Simulation summary

DD-RSH-CAM gives GaAl3P4 (Pmm2) (-0.75% biaxial strain in the (100) plane) a calculated direct band gap of 2.254 eV.

DFT (PBEsol) gives ZnHfO3 (R3c, no. 161) a lowest zone-center optical phonon frequency (negative if imaginary) of 84.39 cm^-1.